Simulation summary

Hf-doped GaAs (F-43m, 6.9×10²⁰ cm⁻³, 3.12% of Ga sites substituted), periodic dopants in charge state q = 0, undoped lattice parameters from r2SCAN, w/o SOC by r²SCAN (remark: not checked against measurements; dopant states pin the Fermi level, so the carrier count is an estimate) -> band center of the minority-spin Hf d impurity band in the conduction band relative to E$_{VBM}$ 1.94 eV, minority-spin Hf d resonant band minimum in the conduction band relative to the VBM 1.69 eV, upper band edge of the Hf d level (minority spin) in the CB above the VB edge 2.34 eV, occupation of the minority-spin Hf d state in the CB 0.0 %, Hf site projection of the spin-minority Hf d-derived conduction-band state 42 %